formula & case & theory & remark & thermochemical threshold Eth(0 K) [eV] \\
\hline
gas-phase ion-pair formation e⁻ + Co(CO)(NO)(CNMe) → Co(CO)(NO)⁺ + CNMe⁻ (as loosely held pieces) + e⁻ & CNMe: methyl isocyanide & r2SCAN-D4//ωB97X-D3(BJ) & not checked against measurements & 9.89 \\
gas-phase dissociative ionization e⁻ + Rh(CO)(CNMe) → Rh(CO)⁺ + CNMe + 2 e⁻ & CNMe: methyl isocyanide & B2GP-PLYP-D3(BJ)//ωB97X-D3(BJ) & not checked against measurements & 9.89 \\